Q: What does PBEsol give for Ca2Pd2Bi (space group C2/c)?
A: The formation energy is -0.74 eV per atom.